Computed values

Experimentally, AgF (rock salt (B1), Fm-3m) has a density of 7.076 g/cm³. At the DFT-r2SCAN level, AgF (P6_3/mmc, #194) shows a density of 7.43 g/cm³ and an energy above competing phases of -21 meV/atom. At the DFT-r2SCAN level, La2RuCuH2 (R3m, #160) shows a density of 6.66 g/cm³, an energy above competing phases of 118 meV/atom, a cohesive energy of 4.13 eV/atom and a states at Fermi level of 0.34 per eV per atom. At the DFT-r2SCAN level, ScMo2GaB4 (Pmmm, #47) shows a density of 6.90 g/cm³, an energy above competing phases of 149 meV/atom, a cohesive energy of 5.88 eV/atom and a states at Fermi level of 0.50 per eV per atom. According to DFT-r2SCAN, La3Pt (Pnma) has a density of 7.89 g/cm³, an energy above competing phases of 9 meV/atom, a cohesive energy of 5.06 eV/atom and a states at Fermi level of 0.85 per eV per atom. When Na0.5K0.5NbO3 (alloy, Amm2) is measured, the density is 4.46 g/cm³ (ceramic, hot pressed, 98.9% dense). At the DFT-r2SCAN level, KNaNb2O6 (Pmc21) shows a density of 4.49 g/cm³, an energy above competing phases of 12 meV/atom and a cohesive energy of 5.93 eV/atom. At the DFT-r2SCAN level, Ra2IrH4 (P4_2/mnm, #136) shows a density of 7.68 g/cm³, an energy above competing phases of 38 meV/atom, a cohesive energy of 3.31 eV/atom and a states at Fermi level of 0.16 per eV per atom. At the r2SCAN+rVV10 level, Th2Sb2AsS (P4/nmm) shows a density of 8.77 g/cm³, an energy above competing phases of -6 meV/atom, a cohesive energy of 5.48 eV/atom and a states at Fermi level of 0.26 per eV per atom. At the r2SCAN+rVV10 level, PdSnTe (Pca2_1, #29) shows a density of 8.39 g/cm³, an energy above competing phases of 16 meV/atom, a cohesive energy of 3.92 eV/atom and a states at Fermi level of 0.17 per eV per atom.